Computed values

Formula; Space group; Case; Method; Remark; Result; experiment
ordered Ge0.625Si0.375; P3m1, no. 156; -; PET-MAD-S 1.6 (machine-learned potential); -; lowest optical phonon frequency at Γ (imaginary shown as negative) 53.95 cm-1; -
As2 Ga1 In2 P1; Imm2, no. 44; -; GGA-PBE; -; lowest optical phonon frequency at Γ (imaginary shown as negative) 50.02 cm-1; -
BaSr2Nb3O9; P-3m1; -; AM05; -; lowest optical phonon frequency at Γ (imaginary shown as negative) 92.70 cm-1; -
ordered InSb0.5P0.5; P-4m2, no. 115; on the lattice of In2AsP; WC; -; lowest optical phonon frequency at Γ (imaginary shown as negative) 15.87 cm-1; -
Co3 Pd1; R-3m, no. 166; -; EAM (force field); -; lowest optical phonon frequency at Γ (imaginary shown as negative) 77.15 cm-1; -
C1 F1 La1 Pr1; R3m, no. 160; -; SevenNet-l3i5 (machine-learned potential); -; lowest optical phonon frequency at Γ (imaginary shown as negative) 68.09 cm-1; -
Mg1 O3 Zn2; P-3m1, no. 164; at 3 GPa; PBE+D4; -; "lowest optical phonon frequency at Γ (imaginary shown as negative) 119.2 cm-1; mean high-frequency relative permittivity 4.459"; -
Ge2 O6 Sn1 Zr1; Amm2, no. 38; -; SevenNet-l3i5 (machine-learned potential); -; lowest optical phonon frequency at Γ (imaginary shown as negative) -199.3 cm-1; -
ordered Sn0.25Si0.25Ge0.5; P-4m2, no. 115; -; DFT-LDA; -; lowest optical phonon frequency at Γ (imaginary shown as negative) 53.97 cm-1; -
Cr3GaO; Pm-3m; at 15 GPa; vdW-DF-cx; -; lowest optical phonon frequency at Γ (imaginary shown as negative) 67.61 cm-1; -
ordered Si2.5Ge0.5P4; Cc, no. 9; -; PET-MAD-S 1.6 (machine-learned potential); -; lowest optical phonon frequency at Γ (imaginary shown as negative) 63.90 cm-1; -
Hf1 O3 Sr1; Pm-3m, no. 221; on the lattice of SrTiO3; GGA-PBE; doubtful; lowest optical phonon frequency at Γ (imaginary shown as negative) -60.44 cm-1; -
hcp Pt; P6_3/mmc, no. 194; +3% biaxial strain in the (0001) plane; GGA-PBEsol; -; lowest optical phonon frequency at Γ (imaginary shown as negative) 41.44 cm-1; -
Cl1 In1; Cmcm, no. 63; +2.4% uniaxial strain along [010], other dimensions held; GGA-PBEsol; -; lowest optical phonon frequency at Γ (imaginary shown as negative) 25.72 cm-1; -
C1 N2 Ta2 W1; Pm, no. 6; -; PET-MAD-S 1.6 (machine-learned potential); -; lowest optical phonon frequency at Γ (imaginary shown as negative) 143.6 cm-1; -
cubic SrTiO3; -; -2% uniaxial strain along [110]; GGA-PBEsol; -; lowest optical phonon frequency at Γ (imaginary shown as negative) -111.0 cm-1; -
ordered In0.5Ga0.5As; P3m1, no. 156; +1.6% biaxial strain in the (0001) plane; r²SCAN; -; lowest optical phonon frequency at Γ (imaginary shown as negative) 38.63 cm-1; -
Ba2 Fe1 Nb1 O6; P4/mmm, no. 123; -; CHGNet 0.3.0 (machine-learned potential); not the ground state; lowest optical phonon frequency at Γ (imaginary shown as negative) -142.1 cm-1; -
HfZrTi2O8; Cmm2; -0.5% uniaxial strain along [100]; r²SCAN; -; lowest optical phonon frequency at Γ (imaginary shown as negative) -30.64 cm-1; -
cubic ZrO2; Fm-3m, no. 225; -; vdW-DF-cx; -; lowest optical phonon frequency at Γ (imaginary shown as negative) 264.4 cm-1; -
O4 Si1 Zr1; F-43m, no. 216; at 5 GPa; r²SCAN; -; lowest optical phonon frequency at Γ (imaginary shown as negative) -119.7 cm-1; -
α-quartz SiO2; P3_221, no. 154; -; GGA-PBE; -; "lowest optical phonon frequency at Γ (imaginary shown as negative) 112.3 cm-1; mean high-frequency relative permittivity 2.418"; electronic permittivity = 2.4 (α-quartz)
O1 Pb1; -; freestanding sheet, +0.5% biaxial strain in its plane; GGA-PBE; -; lowest optical phonon frequency at Γ (imaginary shown as negative) 79.28 cm-1; -
Ge8 Pd5 Pt3; Pm, no. 6; -; MACE-MPA-0 (machine-learned potential); -; lowest optical phonon frequency at Γ (imaginary shown as negative) 45.57 cm-1; -